A surface Hf atom (bonded to 6 O, and to Cl of the adsorbate; 1.9 Å below the adsorbate-free surface's top heavy atom; one of 2 alike) beside intact adsorbed TiCl4 on hydroxylated m-HfO<sub>2</sub>(-111) with terminal and bridging OH coverages of 2.3 and 2.3 nm⁻² (adsorbed at an areal density of 0.76/nm²) was studied in r2SCAN on r2SCAN+rVV10 geometries (remark: a bond of the surface opens), where its net Bader charge of the hafnium atom in the ground state equals 2.63 e, its Q<sub>Bader</sub> of Hf (final state, incl. core-hole charge) equals 2.77 e and its initial-state Hf 4f7/2 CLS range over like atoms (max − min) equals 0.24 eV.